Task: estimate the DFT-PBEsol result for the band of the antisymmetric Si-O stretch of O bonded to two Si (mixed with the rock of CH3 bonded to N; one mode per cell) at the reacting site after the step O-SiMe3* + SiH(NMe2)3 → O-SiH(NMe2)2* + SiMe3(NMe2) (earlier: SiMe3(NMe2) binds at O-H and loses NMe2 as HNMe2) on α-cristobalite SiO2(101) surface with 4.9 single silanol groups per nm² (lateral cell size 1.6 nm²) (remark: such values missed their lab check in r2SCAN+rVV10; the product may have lower forms).
Answer: harmonic frequency 1085 1/cm